DFT results

With DFT-LDA, we obtain for the (111) surface of NiSi2 (Fm-3m) (9.4 Å film) (remark: doubtful: it includes the strain energy of another functional's geometry) a surface energy of 1.29 J/m².

Calculations on neutral Zr on the Ti site in HfZrTiN3 (P3m1) (in-plane strain: +1.5% biaxial, plane: (0001), cell size: 24 atoms, μ_i = μ_i(pure element)) with PET-OMAD-S (machine-learned potential) yield a formation energy of -0.06 eV.